MgHgZn2Te4 (space group Aem2, #39) / r2SCAN-L / average electron effective mass 0.11 m0
Cd2ScBiO6 (space group R3, #146) / r2SCAN meta-GGA / average electron effective mass 0.28 m0
K2PdCd2Cl8 (space group C2/m, #12) / r2SCAN meta-GGA (remark: doubtful) / average electron effective mass 3.31 m0
Cd2SiTe4 (space group I-42m, #121) / HSE06 hybrid DFT / average electron effective mass 0.18 m0
tetragonal BiOBr (space group P4/nmm) / r2SCAN+D3(BJ) / average electron effective mass 0.37 m0
NaLiBeGeSe4 (space group I-4, #82), +1% [001] uniaxial strain / HSE06 hybrid DFT / average electron effective mass 0.67 m0
Al8PAs3Sb4 (space group C2), +1.5% uniaxial strain along [010], other dimensions held / optB88-vdW / average electron effective mass 0.34 m0
N-Nb2O5 (space group C2/m), -3.6% biaxial strain in the (001) plane, other dimensions held / r2SCAN meta-GGA (remark: doubtful: the cell isn't fully relaxed) / average electron effective mass 0.82 m0; vs experimental value: unstrained Nb2O5 (phase not stated): electron mass = 3 m_e (density-of-states)
Sc2O3 (space group C2/m, #12), shear strain of +3.6% between the [001] and [010] directions / SOGGA11 (remark: doubtful) / average electron effective mass 3.04 m0
C10H14MgN4O8 (space group P-1, #2) / r2SCAN+rVV10 (remark: doubtful) / average electron effective mass 2.97 m0
LiH3N3C3Se3Cl (space group R3m) / DFT (PBEsol) (remark: doubtful) / average electron effective mass 1.29 m0
chalcopyrite MgGeP2, ε_biax = +3% in the (001) plane, all other strains zero / HSE06 hybrid DFT / average electron effective mass 0.36 m0